Computed values

| compound | space group | system | functional | area fraction of {102} facets in the Wulff shape [%] |
|---|---|---|---|---|
| SrPt3Cu2 | P6/mmm | face: (1 0 2) | DFT (r2SCAN) | 9 |